Computed values

Formula & Case & Theory & Remark & std. dev. over sites, vertical level vs. VBM, +1 → 0 [eV] \\
\hline
a-Hf₀.₁₆₆₇Si₀.₁₆₆₇O₀.₆₆₆₇ & H incorporated on the O site & HSE06 hybrid DFT & this method missed its lab check; a learned potential made the glass; only 2 of 6 sites gave a value & 0.07 \\